Calculated properties

| Crystal | Space group | Case | Theory | Result |
|---|---|---|---|---|
| Mg2LiNi | P4/mmm | constrained to the Mg2PdNi lattice | r²SCAN | nearest-neighbor distance averaged over all atoms 2.682 Å; average Li-site bond length (14 nearest neighbors) 2.859 Å |
| MgCdZn2O4 | Cmmm | +0.75% shear strain between [010] and [001] | GGA-PBEsol | nearest-neighbor distance averaged over all atoms 2.134 Å; shortest bond length from Mg to its first coordination sphere 2.092 Å; distance from magnesium to the furthest atom in its first coordination sphere 2.092 Å |
| In2Al3PAs4 | I-4m2 | +1.2% shear strain between [001] and [100] | r²SCAN | nearest-neighbor distance averaged over all atoms 2.478 Å; shortest bond length from In to its first coordination sphere 2.606 Å; distance from indium to the furthest atom in its first coordination sphere 2.619 Å |
| wurtzite SiC | - | strained +4.5% in shear between [1-100] and [0001] | r²SCAN | nearest-neighbor distance averaged over all atoms 1.872 Å; shortest bond length from C to its first coordination sphere 1.869 Å; distance from carbon to the furthest atom in its first coordination sphere 1.899 Å |
| HfTeH2 | R-3m | constrained to the HfSeH2 lattice | r2SCAN+D3(BJ) | nearest-neighbor distance averaged over all atoms 2.209 Å; average Te-site bond length (7 nearest neighbors) 2.867 Å |
| alpha-PbO2-type SnO2 | Pbcn | +3.6% shear strain between [010] and [100] | r²SCAN | nearest-neighbor distance averaged over all atoms 2.030 Å; shortest bond length from Sn to its first coordination sphere 2.022 Å; distance from tin to the furthest atom in its first coordination sphere 2.139 Å |
| Ca2AgCuAs2 | P-6m2 | constrained to the Sr2AgCuAs2 lattice | r²SCAN | nearest-neighbor distance averaged over all atoms 2.795 Å; average Ca-site bond length (12 nearest neighbors) 3.309 Å |
| WMoIrCo | Pmmm | (001) plane strained biaxially by +2.4%, remaining dimensions unchanged | r²SCAN | nearest-neighbor distance averaged over all atoms 2.731 Å; shortest bond length from Co to its first coordination sphere 2.731 Å; distance from cobalt to the furthest atom in its first coordination sphere 2.752 Å |
| Ta2NbSi | Ama2 | (010) plane strained biaxially by +1%, remaining dimensions unchanged | r²SCAN | nearest-neighbor distance averaged over all atoms 2.617 Å; shortest bond length from Nb to its first coordination sphere 2.510 Å; distance from niobium to the furthest atom in its first coordination sphere 3.182 Å |
| Mg2Ni4AsP3 | Amm2 | strained +3.6% in shear between [100] and [001] | r²SCAN | nearest-neighbor distance averaged over all atoms 2.354 Å; shortest bond length from As to its first coordination sphere 2.319 Å; distance from arsenic to the furthest atom in its first coordination sphere 2.368 Å |
| B2PBi | R3m | on the lattice of B2PSb | r²SCAN | nearest-neighbor distance averaged over all atoms 2.010 Å; average Bi-site bond length (4 nearest neighbors) 2.237 Å |
| wurtzite InP | - | (10-10) plane strained biaxially by -4.5%, remaining dimensions unchanged | r²SCAN | nearest-neighbor distance averaged over all atoms 2.477 Å; shortest bond length from In to its first coordination sphere 2.477 Å; distance from indium to the furthest atom in its first coordination sphere 2.491 Å |